DFT results

With DFT (r2SCAN), we obtain for the ScGe2(021) surface (space group Cmcm) a work function of 4.70 eV.
Calculations on the MnCo4Ge6(100) surface (space group I-42m) with DFT (r2SCAN) yield a work function of 4.51 eV.
Calculations on the Ti10GaSb6(2-1-12) surface (space group P-31m) with DFT (r2SCAN) yield a work function of 4.04 eV.
Calculations on the Sc3V7C8(101) surface (space group I4/m) with DFT (r2SCAN) yield a work function of 3.18 eV.
Calculations on the (001) surface of Ru2ZrAl (space group P4/mmm) with DFT (r2SCAN) yield a work function of 3.68 eV.
With r²SCAN+rVV10, we obtain for the (10-11) surface of Sc2ZrN2 (space group P-3m1) a work function of 3.00 eV.
With DFT (r2SCAN), we obtain for the Sc2GeN(10-10) surface (space group P63/mmc) a work function of 3.22 eV.
Calculations on the MgHfS2(10-10) surface (space group P63/mmc) with DFT (r2SCAN) yield a work function of 3.01 eV.
Calculations on the ScV2C2(0001) surface (space group R-3m) with DFT (r2SCAN) yield a work function of 4.39 eV.
With DFT (r2SCAN), we obtain for the (10-11) surface of ZrRe2 (space group R-3m) a work function of 3.56 eV.
With DFT (r2SCAN), we obtain for the (0001) surface of LaCuSb (space group P63/mmc) a work function of 1.99 eV.
With r²SCAN+rVV10, we obtain for the (232) surface of Cs6NaPb5Br18 (space group P-1) a work function of 6.31 eV.
With DFT (r2SCAN), we obtain for the ZrS(010) surface (space group C2/m) a work function of 3.43 eV.
With DFT (r2SCAN), we obtain for the (111) surface of Mg2Pd6B (space group Fm-3m) a work function of 4.52 eV.
Calculations on the CoSn-type PtTl(10-10) surface with r²SCAN+rVV10 yield a work function of 3.99 eV.
With DFT (r2SCAN), we obtain for the Mn3Co2Te(010) surface (space group Cmcm) a work function of 3.63 eV.